{"compound": "Rh2SiBi", "space_group": "#26", "method": "r²SCAN", "shear elastic modulus [GPa]": 62.3, "Young's modulus E [GPa]": 163, "ν": 0.31, "ρ [g cm⁻³]": 10.4, "bulk modulus (K) [GPa]": 142, "universal anisotropic index": 0.38}
{"compound": "SnThI6", "space_group": "#163", "method": "r²SCAN+rVV10", "shear elastic modulus [GPa]": 9.1, "Young's modulus E [GPa]": 23.5, "ν": 0.29, "ρ [g cm⁻³]": 5.32, "bulk modulus (K) [GPa]": 18.9, "universal anisotropic index": 0.35}
{"compound": "SrTi2N3", "space_group": "Immm", "method": "r²SCAN", "shear elastic modulus [GPa]": 106, "Young's modulus E [GPa]": 265, "ν": 0.25, "ρ [g cm⁻³]": 4.98, "bulk modulus (K) [GPa]": 176, "universal anisotropic index": 0.55}
{"compound": "C12H14N2O6P2Zn", "space_group": "#2", "method": "r²SCAN+rVV10", "shear elastic modulus [GPa]": 12.5, "Young's modulus E [GPa]": 31.8, "ν": 0.27, "ρ [g cm⁻³]": 1.96, "bulk modulus (K) [GPa]": 21.8, "universal anisotropic index": 1.6}
{"compound": "Y6SbTe3S2", "space_group": "#12", "method": "r²SCAN+rVV10", "shear elastic modulus [GPa]": 40.8, "Young's modulus E [GPa]": 103, "ν": 0.27, "ρ [g cm⁻³]": 5.80, "bulk modulus (K) [GPa]": 74.1, "universal anisotropic index": 1.6}
{"compound": "AgPd2Ba3", "space_group": "#167", "method": "r²SCAN", "shear elastic modulus [GPa]": 11.7, "Young's modulus E [GPa]": 31.6, "ν": 0.35, "ρ [g cm⁻³]": 6.17, "bulk modulus (K) [GPa]": 34.7, "universal anisotropic index": 0.66}
{"compound": "Mg5Pd6Sn", "space_group": "Cmmm", "method": "r²SCAN", "shear elastic modulus [GPa]": 30.1, "Young's modulus E [GPa]": 82.8, "ν": 0.38, "ρ [g cm⁻³]": 7.57, "bulk modulus (K) [GPa]": 110, "universal anisotropic index": 7.2}
{"compound": "AlGaZn2Sc4", "space_group": "#166", "method": "r²SCAN", "shear elastic modulus [GPa]": 52.1, "Young's modulus E [GPa]": 129, "ν": 0.24, "ρ [g cm⁻³]": 4.52, "bulk modulus (K) [GPa]": 83.5, "universal anisotropic index": 2.0}